Computed values

Crystal & Method & Remark & Result \\
\hline
surface-bound CH$_3$C on aluminum-terminated Al$_3$Ti(110) & r2SCAN+rVV10//rev-vdW-DF2 & the same calculation in rev-vdW-DF2 missed its lab check & formation energy (against CH4(g) and H2(g)) 2.18 eV \\
the gas-phase dissociative electron attachment e⁻ + SnHF → SnH + F⁻ & PBE0-D3(BJ)//ωB97X-D3(BJ) & not checked against measurements & thermochemical threshold energy at 0 K 1.58 eV \\